Task: estimate the a learned potential, harmonic, on a structure that the potential relaxed and DFT didn't result for Zr5Pb3Se (P63/mcm).
Answer: frequency of the softest zone-centre optic mode with a machine-learning interatomic potential (negative when imaginary) 55 cm-1, maximum phonon frequency at Γ from a machine-learned interatomic potential (no NAC) 282 cm-1, minimum phonon frequency over cell-doubling q-points with a machine-learned interatomic potential (negative values denote imaginary frequencies) 48 cm-1, MLIP minimum phonon frequency ω$_{min}$ (negative if imaginary, otherwise 0) 0 cm-1, highest phonon frequency from a machine-learned interatomic potential 282 cm-1 and average phonon frequency from a machine-learning interatomic potential 139 cm-1

Q: What does r2SCAN+rVV10, from the optical spectrum give for RhMg$_2$BaH$_8$ (P-3m1, #164)?
A: The plasma frequency ω$_p$ of the free electrons is 3.00 eV.

Q: What does r²SCAN give for Zr2Se3S (R-3m)?
A: The calculated Kane parameter E$_p$ for the transition across the lowest direct bandgap is 0.20 eV and the calculated energy of the absorption threshold above the fundamental gap is 0.27 eV.

Task: estimate the r²SCAN result for inverse spinel magnesium gallium oxide (Imma, #74).
Answer: electron density-of-states effective mass 0.29 mₑ, electron effective mass in the lightest direction 0.27 mₑ, effective electron mass m$_n$* in the direction of largest mass 0.31 mₑ, energy separation to the next conduction band at the CBM 2.67 eV, DOS effective mass m$_d$* for holes 4.77 mₑ and m$_h$* along the lightest direction 0.76 mₑ

Q: What does r²SCAN give for SnS2 (I-42d) (temperature: 600, doping: 20)?
A: The n-type conductivity mass at 600 K and a doping level of 10²⁰ cm⁻³ is 0.50 mₑ, the n-type N$_v$*K* at 600 K and a carrier density of 10²⁰ cm⁻³ is 0.7, the n-type PF_max (best axis, 600 K, τ = 10 fs) is 6.2 μW/(cm K²), the transport effective mass of holes for p = 10²⁰ cm⁻³ at 600 K is 2.37 mₑ, the p-type N$_v$*K* at 600 K and a carrier density of 10²⁰ cm⁻³ is 2.8 and the p-type PF_max (best axis, 600 K, τ = 10 fs) is 47.6 μW/(cm K²).

Task: estimate the GGA-PBEsol result for Na2SO4·H2O (Pmn21).
Answer: heat of formation -1.62 eV/atom

Task: estimate the r²SCAN result for FeBa$_2$IO$_6$ (Fm-3m, #225) (remark: the magnetic order is undecided).
Answer: magnetic moment 0.00 μ_B/atom

Q: What does r²SCAN give for Al (P-3m1)?
A: The magnetic moment is 0.00 μ_B/atom.

Task: estimate the r²SCAN result for LiSbTeO6 (R3).
Answer: electron density-of-states effective mass 0.53 mₑ, electron effective mass in the lightest direction 0.42 mₑ, effective electron mass m$_n$* in the direction of largest mass 0.62 mₑ, energy separation to the next conduction band at the CBM 5.00 eV, DOS effective mass m$_d$* for holes 10.74 mₑ and m$_h$* along the lightest direction 2.97 mₑ

Task: estimate the a learned potential, which relaxed it where DFT didn't result for Li$_4$Ca$_3$Ge$_2$Bi$_2$ (Immm, #71).
Answer: MLIP equilibrium volume V$_0$ 22.46 A^3/atom, ML-potential formation energy at its own relaxed geometry -0.674 eV/atom and energy above hull after MLIP-only relaxation 54 meV/atom

Task: estimate the r²SCAN result for Al$_2$PtCa (Cmcm, #63).
Answer: magnetic moment 0.00 μ_B/atom

Q: What does r2SCAN+rVV10 give for graphite (C) (P63/mmc)?
A: The Q$_{LSP}$ (−ε′/ε″) at 633 nm is 0.00 and the optical reflectivity at a wavelength of 633 nm is 25 %.

Q: What does r²SCAN give for Ag$_2$PdLi$_2$Na (P4/mmm, #123)?
A: The minimum over directions of the r2SCAN phonon-limited resistivity ρ at 300 K is 4.60 uOhm cm, the r2SCAN electrical resistivity anisotropy ratio (max/min) is 1.58, the electrical resistivity due to phonon scattering at 77 K, calculated with Ziman's formula and the r2SCAN functional is 1.01 uOhm cm, the phonon-limited temperature coefficient of resistivity α (r2SCAN, 300 K) is 0.361 % per K, the Drude relaxation time at 300 K (r2SCAN) is 20.7 fs and the r2SCAN plasma frequency is 6.72 eV.

As measured, PdNiGe (PbFCl type, P4/nmm) has a density of 9.74 g/cm³ (X-ray density, X-ray diffraction).
Task: estimate the r²SCAN result for PdNiGe (P-62m, #189).
Answer: density 9.84 g/cm^3, E$_{compound}$ − E$_{competing}$ phases 42 meV/atom, cohesive energy E$_c$ 4.61 eV/atom and DOS at the Fermi level 0.26 per eV per atom

Task: estimate the PBEsol, at 300 K with vibrations result for NaTmTl4Pb2 (I4/mmm).
Answer: PBEsol volume at 300 K including vibrational effects 27.21 A^3/atom

Q: What does a learned potential, quasi-harmonic to first order, on a structure that the potential relaxed and DFT didn't give for Au2ZnP5 (F-43m)?
A: The orientationally averaged coefficient of linear thermal expansion α at 300 K from a machine-learned interatomic potential is 13.5 ppm/°C, the average coefficient of linear thermal expansion between 300 and 1000 K from a machine-learned interatomic potential is 14.3 ppm/°C, the average Grüneisen parameter at 300 K from a machine-learning potential is 2.08, the thermal pressure coefficient αK_T at 300 K (MLIP) is 4.21 MPa/K, the a-axis CTE at 300 K (MLIP) is 13.5 ppm/°C and the b-axis CTE at 300 K (ML potential) is 13.5 ppm/°C.

Task: estimate the r2SCAN+rVV10 result for RbB2F7 (C2).
Answer: density 2.65 g/cm^3, E$_{compound}$ − E$_{competing}$ phases 19 meV/atom and cohesive energy E$_c$ 5.12 eV/atom

Q: What does PBEsol, at 300 K with vibrations give for AlWTi$_2$ (Fm-3m, #225)?
A: The PBEsol volume at 300 K including vibrational effects is 15.70 A^3/atom.

Q: What does r²SCAN give for Mo2GaAlB4 (P-6m2)?
A: The volume is 10.3 A^3/atom.

Q: What does r²SCAN give for Th$_2$SbTe (Fm-3m, #225)?
A: The minimum over directions of the r2SCAN phonon-limited resistivity ρ at 300 K is 22.87 uOhm cm, the r2SCAN electrical resistivity anisotropy ratio (max/min) is 1, the electrical resistivity due to phonon scattering at 77 K, calculated with Ziman's formula and the r2SCAN functional is 4.80 uOhm cm, the phonon-limited temperature coefficient of resistivity α (r2SCAN, 300 K) is 0.343 % per K, the Drude relaxation time at 300 K (r2SCAN) is 12.4 fs and the r2SCAN plasma frequency is 4.15 eV.

Task: estimate the GGA-PBEsol result for Dy3Sc2S6 (C2/m).
Answer: volume 20.5 A^3/atom

Task: estimate the DFT-LDA result for PtIr$_5$MoNb (Amm2, #38).
Answer: density 19.53 g/cm^3 and DOS at the Fermi level 0.57 per eV per atom

Task: estimate the r²SCAN result for Y$_2$SrSi$_3$O$_{10}$ (P4/mmm, #123).
Answer: density 5.02 g/cm^3, E$_{compound}$ − E$_{competing}$ phases 244 meV/atom and cohesive energy E$_c$ 6.47 eV/atom

Task: estimate the at 0 K, r2SCAN+rVV10 result for WTeO$_5$ (P2$_1$, #4).
Answer: maximum clamped Pockels coefficient r^S 27.61 pm/V, maximum n³r (clamped) 275.1 pm/V and best-direction ratio of clamped n³r to the dielectric constant along the field 12.93 pm/V

Q: What does r²SCAN give for AgMnSb (P4/nmm, #129)?
A: The magnetic moment is 0.00 μ_B/atom.

Q: What does r2SCAN, fully quasi-harmonic give for Ti$_2$ScB$_6$ (P6/mmm, #191)?
A: The orientationally averaged coefficient of linear thermal expansion α$_L$ at 300 K from fully quasiharmonic r²SCAN calculations is 5.4 ppm/°C.

Q: What does HSE give for W$_7$Hg$_3$As$_2$S$_{12}$ (P-6, #174)?
A: The calculated direct gap E$_g$^dir is 1.63 eV, the density is 4.76 g/cm^3 and the E$_{compound}$ − E$_{competing}$ phases is 30 meV/atom.

Task: estimate the r²SCAN result for CuZrSiP (P4/nmm, #129).
Answer: volume 15.2 A^3/atom

Q: What does phonons alone in r2SCAN, at 300 K give for Ga$_3$PdIr$_2$Ti$_3$ (P-62m, #189)?
A: The electron MFP at 300 K from r²SCAN is 3.7 nm.

Q: What does HSE give for GaTeI (P2$_1$/c, #14)?
A: The calculated direct gap E$_g$^dir is 2.53 eV.

Q: What does the Bethe-Salpeter equation (on r2SCAN's bands) give for Mg$_2$NF (I4$_1$/amd, #141) (gap: HSE06)?
A: The Bethe-Salpeter binding energy E$_b$ of the first singlet exciton is 0.368 eV, the energy offset ΔE of the lowest optically bright exciton from the lowest singlet state is 0.000 meV, the total oscillator strength per unit volume of the lowest-energy bright exciton is 0.66 per nm³, the oscillator strength of the first bright exciton along its strongest polarization direction is 2.0 per nm³ and the singlet–triplet energy gap ΔE$_{ST}$ is 50.7 meV.

Task: estimate the r²SCAN result for Al$_2$Tc$_2$Ge (P3m1, #156).
Answer: magnetic moment 0.25 μ_B/atom